Compound; Symmetry; Method; Longest distance from Pt to its first shell of neighbours [Å]
TiWPt2Al4; Pmm2; DFT-r2SCAN; 2.857